We ran LDA on a NiRuGe2(100) slab in P21 (9.5 Å film) and found that its work function is 4.60 eV. When a Sn3Ge2Pb(010) slab in Imm2 (20.1 Å film) is calculated with PBEsol, the work function is 4.38 eV. When the (001) surface of rutile VO2 in P42/mnm (7.0 Å film) is calculated with PBEsol, the work function is 4.71 eV. Experiment gives VO2 (P21/c) a work function of 4.81 eV. We ran PBE on a Mn2LaSi2(101) slab in I4/mmm (3.8 Å film) and found that its work function is 4.62 eV.